DFT results

crystal	symmetry	case	functional	energy of CH4's fragments side by side in RPBE [eV]
Sc3RuPt2Sn3	P-62m	(11-21) surface	RPBE	0.15